| crystal | symmetry | system | theory | result |
|---|---|---|---|---|
| In2GaTe3 | P-3m1, no. 164 | tin replacing gallium (Sn_Ga), 1-in-4 replacement | DFT (PBEsol) | N(E) within ~0.4 eV of EF 0.446 states/eV per atom |
| SnGe2 | I4_1/amd, no. 141 | aluminum replacing tin (Al_Sn), 1-in-10 replacement | DFT-LDA | N(E) within ~0.4 eV of EF 0.150 states/eV per atom |
| L12 Pt3In | - | iron replacing indium (Fe_In), 1-in-8 replacement | AM05+SOC | N(E) within ~0.4 eV of EF 0.716 states/eV per atom; largest local spin magnetic moment μ_spin 3.322 μB; largest magnitude of the atomic orbital moment μL 0.042 μB |
| LiPd2 | Fd-3m, no. 227 | neutral vacant palladium site (Va_Pd), 24 atoms/cell | LAK | N(E) within ~0.4 eV of EF 0.540 states/eV per atom |
| Mo3Al2C | P4_132, no. 213 | - | DFT-LDA | N(E) within ~0.4 eV of EF 0.669 states/eV per atom |
| La6Pd9Au3Si2Sb10 | C222 | close pair | DFT (r2SCAN) | N(E) within ~0.4 eV of EF 0.342 states/eV per atom |
| ZrNi2Si2 | I4/mmm, no. 139 | - | mBEEF | N(E) within ~0.4 eV of EF 0.573 states/eV per atom |
| MgSc2InN | P4/mmm, no. 123 | neutral hydrogen interstitial (H_i), 30 atoms/cell | BEEF-vdW | N(E) within ~0.4 eV of EF 0.269 states/eV per atom |
| Ag3SF2 | C2/m | Br substituting for S, 1 in 5 | HSE12 | N(E) within ~0.4 eV of EF 0.098 states/eV per atom |
| La3Rh2CuIn3 | P31m, no. 157 | neutral copper antisite on the indium site (Cu_In), 27 atoms/cell | DFT (r2SCAN) | N(E) within ~0.4 eV of EF 0.640 states/eV per atom |
| La4GaSn3 | Pmm2 | Zn substituting for Sn (site 2 of 3), 1 in 12 | hybrid DFT (HSE06) | N(E) within ~0.4 eV of EF 0.705 states/eV per atom |
| HfTiN2 | R-3m | C substituting for N, 1 in 14 | DFT (r2SCAN) | N(E) within ~0.4 eV of EF 0.377 states/eV per atom |
| RhPt2Cu5 | I4/mmm, no. 139 | - | DFT (r2SCAN) | N(E) within ~0.4 eV of EF 0.784 states/eV per atom |
| Magnéli phase Ti6O11 | - | nitrogen replacing oxygen (N_O) (site 3 of 11), 1-in-22 replacement | DFT (PBEsol) | N(E) within ~0.4 eV of EF 0.487 states/eV per atom; spin polarization P close to the Fermi level 8.42 %; total magnetic moment per cell 0.794 μB; largest local spin magnetic moment μ_spin 0.156 μB |
| rock-salt CdSe | - | iron replacing cadmium (Fe_Cd), 1-in-16 replacement | DFT (r2SCAN) | N(E) within ~0.4 eV of EF 0.184 states/eV per atom; spin polarization P close to the Fermi level -74.40 %; total magnetic moment per cell 4.679 μB; largest local spin magnetic moment μ_spin 3.703 μB |
| Ir6InAl | P4/mmm, no. 123 | gold replacing iridium (Au_Ir) (next to 4 In and 8 Ir), 1-in-24 replacement | DFT (r2SCAN) | N(E) within ~0.4 eV of EF 0.909 states/eV per atom |